DFT results

1. MgZr2Te3 (R-3m): DFT (r2SCAN) heat of formation -0.82 eV per atom
2. Al2Zr3O12B2 (R-3, No. 148), (0001) surface plane: DFT (r2SCAN) VBM depth below vacuum 7.42 eV
3. Al2Si2O7 (Fdd2, No. 43): hybrid DFT (HSE06) mean atomic volume 10.3 Å^3/atom
4. Ti8Fe4GdCa2NaO24 (Pmm2, No. 25): r2SCAN+U K_0 191 GPa
5. ordered PdI1.5Br0.5 (C222_1, No. 20): DFT (r2SCAN) net magnetization 0.00 μB/atom
6. Sr4Sb2Se (I-42d, No. 122), (100) surface plane, another cut: r2SCAN+rVV10 surface energy 0.67 J m⁻²
7. In5ON4 (P-3m1, No. 164): DFT (r2SCAN) modulus of rigidity 43 GPa, Young's modulus E 115 GPa
8. Ag2SiO3 (P21/c): DFT (r2SCAN) density ρ 5.96 g/cm3, energy relative to competing phases 24 meV/atom, cohesive energy (E_coh) 4.72 eV per atom [measured: Ag2SiO3 (orthorhombic, P212121): density 6070 kg/m³]
9. CuGa3P2Se2 (P-4m2): strained cells' levels (r2SCAN, without spin-orbit coupling) deformation potential constant E_1 for electrons 6.5 eV
10. orthorhombic CuGeO3 (Pmma, No. 51): DFT (r2SCAN) net magnetization 0.00 μB/atom
11. Sn8Pd9Mg8 (F-43m, No. 216): r2SCAN, from the optical spectrum plasma frequency of the Drude term 5.21 eV
12. ThK2S3 (C2/m, No. 12): r2SCAN+rVV10 net magnetization 0.00 μB/atom